DFT results

Compound  Space group  System  Method  Computed energy gap between occupied and unoccupied states [eV]
Zn7Se5Te2  R3m  Cl atom occupying a Se lattice site (Cl_Se) (site 2 of 5), 1 in 15  DFT-LDA  0.000